First-principles data

r2SCAN with HSE06 band edges predicts that W incorporated on the In sublattice (W_In) in tetragonal indium aluminum phosphide (InAlP2) [P-4m2, No. 115] (each chemical potential set to the energy per atom of the pure element) (remark: not checked against measurements) has a defect formation energy E^f for a mid-gap Fermi level of 2.74 eV and a thermodynamically stable charge state at EF = E_VBM + Eg/2 of 1 e. rev-vdW-DF2 with HSE06 band edges predicts that Ba incorporated on the Al sublattice (Ba_Al) in monoclinic Al7 B1 N8 [Cm, No. 8] (chemically ordered alloy, 4b position with a first shell of 4 N at a mean radius of 1.90 Å, each μ fixed at its elemental-phase value) (remark: a lower state may be missing; not converged with the cell's size; not checked against measurements) has a defect formation energy E^f for a mid-gap Fermi level of 5.64 eV and a thermodynamically stable charge state at EF = E_VBM + Eg/2 of -1 e. r2SCAN+rVV10 with HSE06 band edges predicts that Cr at an interstitial site (Cr_i) in 2H-MoSe2 [P63/mmc, No. 194] (each chemical potential set to the energy per atom of the pure element) (remark: a lower state may be missing; not checked against measurements) has a defect formation energy E^f for a mid-gap Fermi level of 1.48 eV and a thermodynamically stable charge state at EF = E_VBM + Eg/2 of 1 e. HSE06 gives Sr incorporated on the Ga sublattice (Sr_Ga) in tetragonal gallium aluminum antimonide (GaAlSb2) [P-4m2, No. 115] (chemically ordered alloy, elemental reservoirs (Δμi = 0 for all species)) (remark: not checked against measurements) a defect formation energy E^f for a mid-gap Fermi level of 0.68 eV, a thermodynamically stable charge state at EF = E_VBM + Eg/2 of -1 e, a formation energy at the VBM for charge state 0 of 1.04 eV and a formation energy at the VBM for charge state -1 of 1.23 eV. r2SCAN with HSE06 band edges gives Re incorporated on the Mg sublattice (Re_Mg) in orthorhombic magnesium zinc oxide (MgZnO2) [Pmc21, No. 26] (chemically ordered alloy, elemental reservoirs (Δμi = 0 for all species)) (remark: an unsure finite-size correction; not checked against measurements) a defect formation energy E^f for a mid-gap Fermi level of 5.08 eV and a thermodynamically stable charge state at EF = E_VBM + Eg/2 of 3 e. r2SCAN with HSE06 band edges predicts that Li incorporated on the Bi sublattice (Li_Bi) in Aurivillius-phase SrBi2Ta2O9 [Cmc21, No. 36] (each chemical potential set to the energy per atom of the pure element) (remark: not checked against measurements) has a defect formation energy E^f for a mid-gap Fermi level of 0.27 eV and a thermodynamically stable charge state at EF = E_VBM + Eg/2 of -2 e. r2SCAN with HSE06 band edges gives Au at an interstitial site (Au_i) in hexagonal MoSi2 (each chemical potential set to the energy per atom of the pure element) (remark: an unsure finite-size correction; a lower state may be missing; not checked against measurements) a defect formation energy E^f for a mid-gap Fermi level of 6.54 eV and a thermodynamically stable charge state at EF = E_VBM + Eg/2 of 1 e. rev-vdW-DF2 with HSE06 band edges gives K incorporated on the Bi sublattice (K_Bi) in rhombohedral Bi2Te3 (each chemical potential set to the energy per atom of the pure element) (remark: not checked against measurements) a defect formation energy E^f for a mid-gap Fermi level of -0.54 eV and a thermodynamically stable charge state at EF = E_VBM + Eg/2 of -2 e. r2SCAN with HSE06 band edges predicts that Cr incorporated on the Zn sublattice (Cr_Zn) in cubic magnesium zinc selenide (MgZn3Se4) [P-43m, No. 215] (chemically ordered alloy, elemental reservoirs (Δμi = 0 for all species)) (remark: not checked against measurements) has a defect formation energy E^f for a mid-gap Fermi level of 1.05 eV and a thermodynamically stable charge state at EF = E_VBM + Eg/2 of 0.00 e. r2SCAN with HSE06 band edges predicts that Zn incorporated on the Al sublattice (Zn_Al) in MgAl2O4 spinel [Fd-3m, No. 227] (each chemical potential set to the energy per atom of the pure element) (remark: not checked against measurements) has a defect formation energy E^f for a mid-gap Fermi level of 4.74 eV and a thermodynamically stable charge state at EF = E_VBM + Eg/2 of -1 e. r2SCAN with HSE06 band edges gives Rh incorporated on the Hf sublattice (Rh_Hf) in t-HfO2 (each chemical potential set to the energy per atom of the pure element) (remark: not checked against measurements) a defect formation energy E^f for a mid-gap Fermi level of 9.80 eV and a thermodynamically stable charge state at EF = E_VBM + Eg/2 of -1 e. rev-vdW-DF2 with HSE06 band edges predicts that Ta incorporated on the Ge sublattice (Ta_Ge) in triclinic Ge4 S3 Se1 [P-1, No. 2] (ordered alloy, site 2i, nearest neighbors S ×3, mean distance 2.44 Å, μ set to pure-element values) (remark: not checked against measurements) has a defect formation energy E^f for a mid-gap Fermi level of 1.17 eV and a thermodynamically stable charge state at EF = E_VBM + Eg/2 of 0.00 e. rev-vdW-DF2 with HSE06 band edges gives K at an interstitial site (K_i) in cubic AlSb (each chemical potential set to the energy per atom of the pure element) (remark: a lower state may be missing; not checked against measurements) a defect formation energy E^f for a mid-gap Fermi level of 1.37 eV and a thermodynamically stable charge state at EF = E_VBM + Eg/2 of 1 e. r2SCAN with HSE06 band edges gives Ag at an interstitial site (Ag_i) in cubic gallium aluminum phosphide (Ga3AlP4) [P-43m, No. 215] (chemically ordered alloy, elemental reservoirs (Δμi = 0 for all species)) (remark: a lower state may be missing; not checked against measurements) a defect formation energy E^f for a mid-gap Fermi level of 2.54 eV and a thermodynamically stable charge state at EF = E_VBM + Eg/2 of 1 e. HSE06 predicts that Cd incorporated on the Hf sublattice (Cd_Hf) in hafnium zirconium oxide (HfZrO4) [P-1, No. 2] (chemically ordered alloy, elemental reservoirs (Δμi = 0 for all species)) (remark: a hybrid suits this metal reservoir poorly; not checked against measurements) has a defect formation energy E^f for a mid-gap Fermi level of 8.42 eV, a thermodynamically stable charge state at EF = E_VBM + Eg/2 of -2 e, a formation energy at the VBM for charge state 0 of 11.20 eV and a formation energy at the VBM for charge state -2 of 13.87 eV. rev-vdW-DF2 with HSE06 band edges predicts that Ga incorporated on the Bi sublattice (Ga_Bi) in monoclinic Bi1 Sb1 Te3 [P2/m, No. 10] (chemically ordered alloy, elemental reservoirs (Δμi = 0 for all species)) (remark: an unsure finite-size correction; not checked against measurements) has a defect formation energy E^f for a mid-gap Fermi level of 0.32 eV and a thermodynamically stable charge state at EF = E_VBM + Eg/2 of 0.00 e.